{"formula": "amorphous HfO2 bearing 6.7 OH groups per square nanometer", "case": "Cl atom (bonded to Hf of the surface) of reacted GeCl4 (split into Cl3Ge (on O) and Cl (on Hf)), surface concentration Γ = 0.84 nm⁻²", "xc": "r2SCAN ΔSCF on r2SCAN+rVV10 geometries", "remark": "its lab check passed, but had no case like this; one small patch, and a learned potential made the glass; other products may be lower", "BE(Cl 2p3/2) relative to E_vac of the surface prior to adsorption (single-line experimental calibration) [eV]": 202.76}